DFT-r2SCAN run on SrRhCu2 [Pmmn, orthorhombic] finished: EFG V_zz (Cu) = 4.44 ×10²¹ V/m², copper electric field gradient (EFG) asymmetry parameter = 0.16, Cu NQCC (absolute value) = 23.6 MHz, highest Cu NQR frequency = 11.9 MHz
DFT-r2SCAN run on PtCrTiO6 [P42nm, tetragonal] finished: EFG V_zz (Cr) = -6.79 ×10²¹ V/m², chromium electric field gradient (EFG) asymmetry parameter = 0.41, Cr NQCC (absolute value) = 24.6 MHz, highest Cr NQR frequency = 12.6 MHz, EFG V_zz (Ti) = 2.02 ×10²¹ V/m², titanium electric field gradient (EFG) asymmetry parameter = 0.22
DFT-r2SCAN run on NiCuSn2 [P21/m, monoclinic] finished: EFG V_zz (Ni) = 2.11 ×10²¹ V/m², nickel electric field gradient (EFG) asymmetry parameter = 0.86, Ni NQCC (absolute value) = 8.26 MHz, highest Ni NQR frequency = 4.61 MHz, EFG V_zz (Cu) = 3.97 ×10²¹ V/m², copper electric field gradient (EFG) asymmetry parameter = 0.50
r2SCAN+U run on RbK2CeCl6 [P21/c, monoclinic] finished: EFG V_zz (Rb) = -2.94 ×10²¹ V/m², rubidium electric field gradient (EFG) asymmetry parameter = 0.14, Rb NQCC (absolute value) = 9.48 MHz, highest Rb NQR frequency = 4.76 MHz, EFG V_zz (K) = 1.22 ×10²¹ V/m², potassium electric field gradient (EFG) asymmetry parameter = 0.76
DFT-r2SCAN run on AgAu6Sn [Amm2, orthorhombic] finished: EFG V_zz (Ag) = 1.84 ×10²¹ V/m², silver electric field gradient (EFG) asymmetry parameter = 0.92, EFG V_zz (Sn) = 1.61 ×10²¹ V/m², tin electric field gradient (EFG) asymmetry parameter = 0.27
r2SCAN+U run on NiPdF5 [P-1, triclinic] finished: EFG V_zz (Ni) = 1.12 ×10²¹ V/m², nickel electric field gradient (EFG) asymmetry parameter = 0.70, Ni NQCC (absolute value) = 4.40 MHz, highest Ni NQR frequency = 2.37 MHz
DFT-r2SCAN run on Cu2FeZr3S8 [R-3m] finished: EFG V_zz (Cu) = 2.35 ×10²¹ V/m², copper electric field gradient (EFG) asymmetry parameter = 0.00, Cu NQCC (absolute value) = 12.5 MHz, highest Cu NQR frequency = 6.25 MHz, EFG V_zz (Fe) = -13.0 ×10²¹ V/m², iron electric field gradient (EFG) asymmetry parameter = 0.00
DFT-r2SCAN run on CsCrH4 [C2/m] finished: EFG V_zz (Cs) = 4.90 ×10²¹ V/m², cesium electric field gradient (EFG) asymmetry parameter = 0.58, Cs NQCC (absolute value) = 0.407 MHz, highest Cs NQR frequency = 0.084 MHz, EFG V_zz (Cr) = -2.39 ×10²¹ V/m², chromium electric field gradient (EFG) asymmetry parameter = 0.95
DFT-r2SCAN run on RbSn2(AsO4)3 [R-3c, rhombohedral] finished: EFG V_zz (As) = -1.15 ×10²¹ V/m², arsenic electric field gradient (EFG) asymmetry parameter = 0.52, As NQCC (absolute value) = 8.63 MHz, highest As NQR frequency = 4.51 MHz
DFT-r2SCAN run on Co4PdAl5 [P4/mmm, tetragonal] finished: EFG V_zz (Pd) = 1.99 ×10²¹ V/m², palladium electric field gradient (EFG) asymmetry parameter = 0.43, Pd NQCC (absolute value) = 31.7 MHz, highest Pd NQR frequency = 9.20 MHz
DFT-r2SCAN run on La2AgGa4Al3 [P-4m2, tetragonal] finished: EFG V_zz (La) = 3.88 ×10²¹ V/m², lanthanum electric field gradient (EFG) asymmetry parameter = 0.65, La NQCC (absolute value) = 19.3 MHz, highest La NQR frequency = 3.95 MHz, EFG V_zz (Ag) = -4.67 ×10²¹ V/m², silver electric field gradient (EFG) asymmetry parameter = 0.00
DFT-r2SCAN run on ScTa4Ru5 [P4/mmm] finished: EFG V_zz (Sc) = -0.31 ×10²¹ V/m², scandium electric field gradient (EFG) asymmetry parameter = 0.00, Sc NQCC (absolute value) = 1.66 MHz, highest Sc NQR frequency = 0.356 MHz
DFT-r2SCAN run on Li2Mg6Au [P-3m1, trigonal] finished: EFG V_zz (Li) = 0.00 ×10²¹ V/m²
DFT-r2SCAN run on Ba2FeScAsO3 [P4/nmm] finished: EFG V_zz (Fe) = 1.38 ×10²¹ V/m², iron electric field gradient (EFG) asymmetry parameter = 0.72, EFG V_zz (Sc) = 5.30 ×10²¹ V/m², scandium electric field gradient (EFG) asymmetry parameter = 0.07, Sc NQCC (absolute value) = 28.2 MHz, highest Sc NQR frequency = 6.04 MHz
r2SCAN+rVV10 run on Rb2NiVS4 [Fddd, orthorhombic] finished: EFG V_zz (Rb) = 2.64 ×10²¹ V/m², rubidium electric field gradient (EFG) asymmetry parameter = 0.96, Rb NQCC (absolute value) = 8.52 MHz, highest Rb NQR frequency = 4.87 MHz, EFG V_zz (Ni) = -14.0 ×10²¹ V/m², nickel electric field gradient (EFG) asymmetry parameter = 0.22
DFT-r2SCAN run on La2Co2GaC [Immm] finished: EFG V_zz (C) = -3.13 ×10²¹ V/m², carbon electric field gradient (EFG) asymmetry parameter = 0.02
r2SCAN+rVV10 run on C8H20BiCuI5N [P-1, triclinic] finished: EFG V_zz (N) = 0.139 ×10²¹ V/m², nitrogen electric field gradient (EFG) asymmetry parameter = 0.51, N NQCC (absolute value) = 0.069 MHz, highest N NQR frequency = 0.060 MHz, EFG V_zz (Bi) = -16.0 ×10²¹ V/m², bismuth electric field gradient (EFG) asymmetry parameter = 0.48
DFT-r2SCAN run on FeNi2Pt [I-4m2] finished: EFG V_zz (Fe) = -2.28 ×10²¹ V/m², iron electric field gradient (EFG) asymmetry parameter = 0.00
r2SCAN+U run on Ba3NiNb2O9 [P-3m1, trigonal] finished: EFG V_zz (Ni) = 0.069 ×10²¹ V/m², nickel electric field gradient (EFG) asymmetry parameter = 0.09, Ni NQCC (absolute value) = 0.271 MHz, highest Ni NQR frequency = 0.136 MHz, EFG V_zz (Nb) = 0.85 ×10²¹ V/m², niobium electric field gradient (EFG) asymmetry parameter = 0.02
r2SCAN+rVV10 run on C12H15ClFN [P21, monoclinic] finished: EFG V_zz (N) = 3.15 ×10²¹ V/m², nitrogen electric field gradient (EFG) asymmetry parameter = 0.79, N NQCC (absolute value) = 1.56 MHz, highest N NQR frequency = 1.47 MHz, EFG V_zz (Cl) = -2.42 ×10²¹ V/m², chlorine electric field gradient (EFG) asymmetry parameter = 0.17
DFT-r2SCAN run on KNpO4 [P21/c, monoclinic] finished: EFG V_zz (K) = 2.50 ×10²¹ V/m², potassium electric field gradient (EFG) asymmetry parameter = 0.77, K NQCC (absolute value) = 3.65 MHz, highest K NQR frequency = 2.00 MHz, EFG V_zz (Np) = 86.4 ×10²¹ V/m², neptunium electric field gradient (EFG) asymmetry parameter = 0.37
DFT-r2SCAN run on Ag9InAl2 [P4/mmm] finished: EFG V_zz (Al) = 0.11 ×10²¹ V/m², aluminum electric field gradient (EFG) asymmetry parameter = 0.00, Al NQCC (absolute value) = 0.386 MHz, highest Al NQR frequency = 0.116 MHz
DFT-r2SCAN run on K2CeCdO4 [P2/m] finished: EFG V_zz (Ce) = 18.1 ×10²¹ V/m², cerium electric field gradient (EFG) asymmetry parameter = 0.18, EFG V_zz (Cd) = 6.05 ×10²¹ V/m², cadmium electric field gradient (EFG) asymmetry parameter = 0.35
r2SCAN+rVV10 run on BaSr2As4 [Fdd2] finished: EFG V_zz (Ba) = 5.25 ×10²¹ V/m², barium electric field gradient (EFG) asymmetry parameter = 0.28, Ba NQCC (absolute value) = 29.9 MHz, highest Ba NQR frequency = 15.2 MHz, EFG V_zz (Sr) = -2.99 ×10²¹ V/m², strontium electric field gradient (EFG) asymmetry parameter = 0.56
r2SCAN+rVV10 run on BPS4 [I222] finished: EFG V_zz (S) = 17.3 ×10²¹ V/m², sulfur electric field gradient (EFG) asymmetry parameter = 0.91, S NQCC (absolute value) = 29.1 MHz, highest S NQR frequency = 16.4 MHz
r2SCAN+rVV10 run on SrAg2GeSe4 [I222] finished: EFG V_zz (Ag) = -11.3 ×10²¹ V/m², silver electric field gradient (EFG) asymmetry parameter = 0.82, EFG V_zz (Sr) = -2.49 ×10²¹ V/m², strontium electric field gradient (EFG) asymmetry parameter = 0.04, Sr NQCC (absolute value) = 18.4 MHz, highest Sr NQR frequency = 3.06 MHz
DFT-r2SCAN run on Sr2Ag4In3Ga [P-4m2, tetragonal] finished: EFG V_zz (Sr) = 1.76 ×10²¹ V/m², strontium electric field gradient (EFG) asymmetry parameter = 0.17, Sr NQCC (absolute value) = 13.0 MHz, highest Sr NQR frequency = 2.16 MHz, EFG V_zz (Ga) = -3.38 ×10²¹ V/m², gallium electric field gradient (EFG) asymmetry parameter = 0.00
r2SCAN+rVV10 run on RbLa2AgS4 [Cmcm] finished: EFG V_zz (La) = 3.49 ×10²¹ V/m², lanthanum electric field gradient (EFG) asymmetry parameter = 0.10, La NQCC (absolute value) = 17.4 MHz, highest La NQR frequency = 3.72 MHz
DFT-r2SCAN run on SrIr2Si2 [P4/nmm, tetragonal] finished: EFG V_zz (Sr) = 1.98 ×10²¹ V/m², strontium electric field gradient (EFG) asymmetry parameter = 0.00, Sr NQCC (absolute value) = 14.6 MHz, highest Sr NQR frequency = 2.43 MHz
DFT-r2SCAN run on ordered Ga0.5Al0.5Se [I4/mcm, tetragonal] finished: EFG V_zz (Ga) = -0.67 ×10²¹ V/m², gallium electric field gradient (EFG) asymmetry parameter = 0.00, Ga NQCC (absolute value) = 2.77 MHz, highest Ga NQR frequency = 1.39 MHz, EFG V_zz (Al) = -0.63 ×10²¹ V/m², aluminum electric field gradient (EFG) asymmetry parameter = 0.00
r2SCAN+rVV10 run on CaY2O2 [I4/mmm, tetragonal] finished: EFG V_zz (O) = 0.96 ×10²¹ V/m², oxygen electric field gradient (EFG) asymmetry parameter = 0.00, O NQCC (absolute value) = 0.591 MHz, highest O NQR frequency = 0.177 MHz
r2SCAN+rVV10 run on In2Se3 [I41md] finished: EFG V_zz (In) = -9.61 ×10²¹ V/m², indium electric field gradient (EFG) asymmetry parameter = 0.43, In NQCC (absolute value) = 179 MHz, highest In NQR frequency = 29.5 MHz